r2SCAN+SOC gives the (010) facet of YWN3 in Pmc21, orthorhombic (17.7 Å film) (remark: doubtful: it includes the strain energy of another functional's geometry) a surface formation energy of 1.09 J m⁻².